Calculated properties

Compound & Symmetry & System & expt. & Method & Remark & Result \\
\hline
MnO$_{8}$V$_{3}$ & No. 8 & - & - & r2SCAN+U & - & mean on-site interatomic force constant (IFC) for Mn 271 N/m; mean on-site interatomic force constant (IFC) for V 439 N/m; mean on-site interatomic force constant (IFC) for O 209 N/m \\
Ba$_{6}$BiP$_{3}$ & No. 11 & holes & - & HSE06 with spin–orbit coupling & - & thermoelectric power at 900 K and a carrier density of 1e+18 cm⁻³ 279 μV K⁻¹; thermoelectric power at 900 K and a carrier density of 1e+19 cm⁻³ 408 μV K⁻¹; thermoelectric power at 900 K and a carrier density of 1e+20 cm⁻³ 224 μV K⁻¹; thermoelectric power at 900 K and a carrier density of 1e+21 cm⁻³ 26 μV K⁻¹ \\
Li3SmBi2 & P-3m1 & - & - & DFT-HSE06 & - & intrinsic carrier concentration at 300 K 1e+19 per cm³; intrinsic carrier concentration at 600 K 2.6e+19 per cm³; intrinsic carrier concentration at 900 K 5e+19 per cm³ \\
AgF$_{7}$Y$_{2}$ & No. 166 & holes & - & r2SCAN with spin–orbit coupling & The holes are so heavy that they may hop rather than move in bands, which the calculation assumes & maximum power factor divided by relaxation time at 300 K 4.2 ×10¹⁰ W/(m K² s); maximum power factor divided by relaxation time at 600 K 8.1 ×10¹⁰ W/(m K² s); maximum power factor divided by relaxation time at 900 K 8.6 ×10¹⁰ W/(m K² s) \\
FFeO$_{4}$P & No. 15 & 300 K & - & r2SCAN+U & - & median phonon MFP for thermal transport 13 nm; median v$_{g}$ of heat-carrying phonons 3.0 km/s; median τ$_{ph}$ (heat carriers) 4.0 ps \\
Mn2V3O8 & C2/m & - & - & r2SCAN+U & without LO-TO splitting & highest Γ-point phonon frequency 690 cm-1 \\
Ba2Pt3O8 & C2/m & electrons & - & HSE06 with spin–orbit coupling & - & thermoelectric power at 600 K and a carrier density of 1e+18 cm⁻³ -747 μV K⁻¹; thermoelectric power at 600 K and a carrier density of 1e+19 cm⁻³ -549 μV K⁻¹; thermoelectric power at 600 K and a carrier density of 1e+20 cm⁻³ -351 μV K⁻¹; thermoelectric power at 600 K and a carrier density of 1e+21 cm⁻³ -153 μV K⁻¹ \\
Ge$_{2}$O$_{3}$ & No. 148 & electrons & - & r2SCAN with spin–orbit coupling & - & thermoelectric power at 900 K and a carrier density of 1e+18 cm⁻³ -776 μV K⁻¹; thermoelectric power at 900 K and a carrier density of 1e+19 cm⁻³ -577 μV K⁻¹; thermoelectric power at 900 K and a carrier density of 1e+20 cm⁻³ -379 μV K⁻¹; thermoelectric power at 900 K and a carrier density of 1e+21 cm⁻³ -180 μV K⁻¹ \\
Ag$_{2}$AlBSe$_{4}$ & No. 82 & - & - & DFT-r2SCAN & - & static k value 9.4 \\
Cr$_{3}$Mg$_{2}$MnS$_{8}$ & No. 166 & 300 K & - & DFT-r2SCAN & - & frequency at 50% cumulative lattice thermal conductivity 54 cm-1; frequency at 90% cumulative lattice thermal conductivity 163 cm-1 \\
AuCrSe$_{3}$Sn & No. 63 & 300 K & - & DFT-r2SCAN & - & median velocity of phonons carrying heat along the worst-conducting direction 1.2 km/s; median relaxation time of heat-carrying phonons along the lowest-κ direction 47 ps \\
Pb2UO2(PO4)2 & P-1 & - & - & DFT-r2SCAN & - & c$_{v}$ at 298 K 0.304 J g⁻¹ K⁻¹ \\
tetragonal AuBr$_{3}$Cs perovskite & - & - & - & HSE06 with spin–orbit coupling & - & intrinsic carrier concentration at 600 K 6.9e+16 per cm³; intrinsic carrier concentration at 900 K 1.3e+18 per cm³ \\
CeBr$_{3}$ (cerium tribromide) & No. 176 & - & density 5.2 g/cm³ (single crystal) & r2SCAN+U & - & distance to the convex hull 0.0 meV per atom; ρ$_{calc}$ 5.03 g cm⁻³ \\
AlMnPtTi & No. 216 & - & - & DFT-HSE06 & - & high-frequency dielectric constant 19.5; refractive index (RI) 4.42; optical birefringence 0.000; below-gap reflectance 0.398; optical polarizability 11.2 Å³ per formula unit \\
F$_{5}$GaSr & No. 15 & - & - & DFT-r2SCAN & - & high-frequency edge of the phonon DOS 663 cm-1; maximum ω$_{LO}$(Γ) 663 cm-1; centroid of the phonon DOS 261 cm-1; Debye temperature from the mean lattice vibrational frequency 502 K; largest phonon band gap 14 cm-1; ZPVE 48.6 meV per atom \\
AgF$_{6}$Pd & No. 2 & 300 K & - & DFT-r2SCAN & - & frequency at 50% cumulative lattice thermal conductivity 41 cm-1; frequency at 90% cumulative lattice thermal conductivity 106 cm-1 \\
kesterite-type Ag$_{2}$GeS$_{4}$Zn & - & - & - & DFT-r2SCAN & - & pressure shift rate of the highest-frequency vibrational mode 7.5 cm-1/GPa; mode Grüneisen parameter of the highest-frequency phonon 1.32; minimum phonon Gruneisen parameter with a low-frequency cutoff of 50 cm-1 0.8; K 66 GPa \\
tetragonal strontium zirconium oxide & - & holes & - & HSE06 with spin–orbit coupling & - & thermoelectric power at 600 K and a carrier density of 1e+18 cm⁻³ 818 μV K⁻¹; thermoelectric power at 600 K and a carrier density of 1e+19 cm⁻³ 620 μV K⁻¹; thermoelectric power at 600 K and a carrier density of 1e+20 cm⁻³ 422 μV K⁻¹; thermoelectric power at 600 K and a carrier density of 1e+21 cm⁻³ 229 μV K⁻¹ \\
Cu$_{2}$Nd$_{4}$O$_{7}$ & No. 12 & electrons & - & r2SCAN with spin–orbit coupling & - & thermoelectric power at 600 K and a carrier density of 1e+18 cm⁻³ -493 μV K⁻¹; thermoelectric power at 600 K and a carrier density of 1e+19 cm⁻³ -298 μV K⁻¹; thermoelectric power at 600 K and a carrier density of 1e+20 cm⁻³ -125 μV K⁻¹; thermoelectric power at 600 K and a carrier density of 1e+21 cm⁻³ -67 μV K⁻¹ \\
BeCdGe2P4 & I-4 & holes & - & r2SCAN with spin–orbit coupling & - & thermoelectric power at 600 K and a carrier density of 1e+18 cm⁻³ 596 μV K⁻¹; thermoelectric power at 600 K and a carrier density of 1e+19 cm⁻³ 400 μV K⁻¹; thermoelectric power at 600 K and a carrier density of 1e+20 cm⁻³ 220 μV K⁻¹; thermoelectric power at 600 K and a carrier density of 1e+21 cm⁻³ 97 μV K⁻¹ \\
CuO$_{4}$V & No. 74 & 300 K & - & r2SCAN+rVV10 & - & phonon thermal conductivity along the a axis 17 W/(m K); κ$_{L}$ along b 7.1 W/(m K); κ$_{L}$ along c 1.4 W/(m K) \\
Mg4Te3Se & R3m & holes & - & r2SCAN with spin–orbit coupling & - & maximum power factor divided by relaxation time at 300 K 4.2 ×10¹⁰ W/(m K² s); maximum power factor divided by relaxation time at 600 K 14 ×10¹⁰ W/(m K² s); maximum power factor divided by relaxation time at 900 K 27 ×10¹⁰ W/(m K² s) \\
InLa$_{2}$O$_{7}$Sb & No. 74 & - & - & DFT-r2SCAN & - & phonon free energy F$_{ph}$(50 K) 59 meV per atom; phonon free energy F$_{ph}$(100 K) 58 meV per atom; phonon free energy F$_{ph}$(200 K) 47 meV per atom; phonon free energy F$_{ph}$(298 K) 29 meV per atom; phonon free energy F$_{ph}$(600 K) -65 meV per atom; phonon free energy F$_{ph}$(1000 K) -245 meV per atom \\